Simulation summary

wurtzite GaN (P63mc), Li on Ga's site next to P on N's site, charge -1, spin 1/2, about C3v symmetry, nucleus: Ga with 4 N at 1.90 to 1.97 Å and 1 Li at 2.69 Å, 4.7 Å from the atom with the most spin, mean of 3 alike
functional: HSE06
remark: the isotropic part lacks core polarization
isotropic hf interaction constant a of ⁶⁹Ga: -1.20 MHz
dipolar hyperfine coupling T(⁶⁹Ga) (A∥ = A_iso + 2T): 3.06 MHz

β-gallia (C2/m, No. 12), Li_Ga-Vac_O associate, charge +1, spin 1/2, on the Ga site with 4 O at a mean 1.84 Å and the O site with 3 Ga at a mean 1.91 Å, about C1 symmetry, nucleus: Ga with 6 O at 1.92 to 2.07 Å, 2.03 Å from the atom with the most spin
functional: DD-PBE0 on HSE06 geometries
remark: the isotropic part lacks core polarization
isotropic hf interaction constant a of ⁶⁹Ga: -49.6 MHz
dipolar hyperfine coupling T(⁶⁹Ga) (A∥ = A_iso + 2T): -0.42 MHz